First-principles data

HfS2 (space group R-3m), sheet, 1 layer | GW (G₀W₀@HSE06) | calculated minimum vertical band gap 3.989 eV